Computed values

[HSE06] orthorhombic CsPH2 (space group Imm2, No. 44) (remark: without LO-TO splitting): highest phonon wavenumber at q = 0 (without LO–TO splitting) = 2345 cm-1
[r2SCAN] rhombohedral Ba2NF (space group R-3m, No. 166), (0001) biaxial strain, ε = +1.6%: volume = 23 Å³ per atom
[GFN1-xTB (tight binding)] monoclinic GaAl3P3As (space group Pm, No. 6): wavenumber of the lowest-lying optical phonon at the Brillouin zone centre (negative if imaginary) = 67.83 cm-1
[PBEsol] tetragonal Al2NP (space group P-4m2, No. 115), -1.6% [100] uniaxial strain (remark: doubtful: the average over energy may be far from the value at the Fermi level itself, and can even change the other way): density of states within about 0.2 eV of the Fermi energy = 0.131 states/eV per atom
[HISS] tetragonal BaGa2Te4 (space group P4/nbm, No. 125): electron effective mass m* = 0.24 m_e
[r²SCAN+rVV10] trigonal BaTiNb2O8 (space group P-3m1, No. 164): volume = 17 Å³ per atom
[LDA] KSnH (space group Ama2), -3% biaxial strain in the (001) plane, other dimensions held: energy difference ΔE with respect to the unstrained lattice = 8.434 meV per atom, average in-plane normal stress (+ tensile, − compressive) = -1.942 GPa
[HSE06] Li2O (space group Fm-3m), +3% uniaxial strain along [001]: wavenumber of the lowest-lying optical phonon at the Brillouin zone centre (negative if imaginary) = 429.7 cm-1